Calculated properties

Bi(NH2OH)(OH)(H2O)5²⁺ (aq), capped octahedral, singlet, ligand bound by 1 amine N, protonated at O on N; ligand, in any protonation state: hydroxylamine
functional: B3LYP-D4/C-PCM with 12 explicit outer waters
⟨r(Bi–N_amine)⟩: 2.524 angstrom
mean Bi–O(hydroxo) distance: 2.217 angstrom
⟨r(Bi–OH2)⟩: 2.580 angstrom
number of solute–H···OH₂ hydrogen bonds to the outer waters: 12
no. of H-bonds accepted from outer H₂O: 5